Computed values

ωB97M-V//ωB97X-D3(BJ) predicts that the gas-phase ion-pair process e⁻ + SnF3(OH) → SnF3⁺ + OH⁻ + e⁻ (remark: not checked against measurements) has a thermodynamic threshold energy at 0 K of 12.04 eV.